Computed values

compound, system, method, remark, ω_harm [cm-1]
clean Mo(110), "band of the antisymmetric stretch of H bonded to Mo and Si (mixed with the symmetric stretch of H bonded to Mo and Si; one mode per cell) at the reacting site after the step SiH2Cl* → SiH2* + Cl* (earlier: SiH2Cl2 dissociates at its bond to Cl), 1.1 nm² cell", GGA-PBEsol, such values missed their lab check in r2SCAN+rVV10; the product may have lower forms, 1020
otherwise adsorbate-free Si(001)(2×1), "band of the bend of SiH bonded to two Ge and Si (the lower in wavenumber of 2 such; one mode per cell) at the reacting site after the step SiH2* → SiH* + H* (bridging neighbouring atoms of two dimers in one row (Ge and Ge)), 2.4 nm² cell", GGA-PBEsol, the product may have lower forms, 435
amorphous SiO2 with 4.1 OH/nm², "loss peak (mostly the O-H stretch of weakly hydrogen-bonded OH bonded to Hf and Si) in the infrared difference spectrum (after less before, reacting groups only, field normal to the surface, 20 cm-1 line width) of the step O-H* + (O)2HfCl2* → (O)3HfCl* + HCl (earlier: HfCl4 binds at O-H and loses Cl as HCl, then the grafted group loses Cl as HCl to another O-H), 1.5 nm² cell", r2SCAN+rVV10, "such values missed their lab check in r2SCAN+rVV10; one small patch, and a learned potential made the glass; the product may have lower forms", 3646
amorphous InGaZnO4 with 6.9 OH/nm², "band of the bend of OH bonded to Ga and In (one mode per cell) at the reacting site after the step O-HfCl3* + H2O → O-HfCl2(OH)* + HCl (earlier: HfCl4 binds at O-H and loses Cl as HCl), 1.2 nm² cell", GGA-PBEsol, "such values missed their lab check in r2SCAN+rVV10; one small patch, and a learned potential made the glass; other bonds also changed, which the equation doesn't show; the product may have lower forms", 939